Simulation summary

Formula; System; Method; Remark; Result
electron-attachment-induced fragmentation of vapor-phase CrOBr₃ into CrBr₃⁻ and neutral O; -; CCSD(T)//ωB97X-D3(BJ); "not checked against measurements; a large triples correction"; thermochemical onset at 0 K 0.66 eV
clean (001) surface of C54-type TiSi₂; bis(cyclopentadienyl)ruthenium adsorbed, supercell area of 1.57 nm²; transition-state theory on rev-vdW-DF2//r2SCAN+rVV10; "not checked against measurements; includes a rearrangement of the surface; the adsorbed molecule has a nearly broken bond; the slab has a lower form"; "activation energy of non-dissociative desorption at 250 °C (Arrhenius) 2.06 eV; log10(k_des/s⁻¹) for molecular desorption at 150 °C -7.8; log10(k_des/s⁻¹) for molecular desorption at 250 °C -3.0; log10(k_des/s⁻¹) for molecular desorption at 350 °C 0.1; log10(k_des/s⁻¹) for molecular desorption at 450 °C 2.4"
bare alpha-Al₂O₃(0001); "etch step *OH + *OH → *O + H2O(g) (H2O forming from OH and a neighbouring OH; once the site has reacted with 2 HCl), cell area 1.37 nm²"; HSE06-D3(BJ)//r2SCAN+rVV10; "not checked against measurements; the initial surface may have a lower form"; "net reaction energy after product desorption 2.81 eV; reaction energy with the products still adsorbed 1.47 eV"
isolated neutral Mg–Se diatomic system; lowest state found, E_int/Vnn, with Vnn the nuclear repulsion energy; scalar-relativistic r2SCAN; not checked against measurements; "ratio of the interatomic potential to the unscreened nuclear Coulomb repulsion at 0.2 Å 0.266; ratio of the interatomic potential to the unscreened nuclear Coulomb repulsion at 0.25 Å 0.209; ratio of the interatomic potential to the unscreened nuclear Coulomb repulsion at 0.3 Å 0.164; ratio of the interatomic potential to the unscreened nuclear Coulomb repulsion at 0.35 Å 0.130; ratio of the interatomic potential to the unscreened nuclear Coulomb repulsion at 0.4 Å 0.104; ratio of the interatomic potential to the unscreened nuclear Coulomb repulsion at 0.45 Å 0.0851"